Calculated properties

[RPBE//r2SCAN+rVV10] α-cristobalite SiO2(101) surface with a single-silanol density of 4.9 nm⁻², reaction O-Mn(iPr-amd)* + N2H4 → O-Mn(NHNH2)* + HiPr-amd (co-reactant's ligand exchange; following O-H* + Mn(iPr-amd)2 → O-Mn(iPr-amd)* + HiPr-amd; the grafted Mn is bonded to one O and one OH of the surface; iPr-amd = N,N'-diisopropylacetamidinato), surface cell area 1.63 nm² (remark: not checked against measurements): ΔE_ads before reaction (negative if bound) = -0.56 eV, ΔE_rxn from the separated reactants to the separated products = 0.08 eV, ΔE_rxn from the separated reactants to the adsorbed products, prior to desorption = -0.27 eV, energy required to desorb the gaseous product = 0.35 eV